DFT results

When monoclinic Sc2OSe2 (space group C2/m) is calculated with r2SCAN+rVV10, the atomic volume is 18.7 Å^3/atom.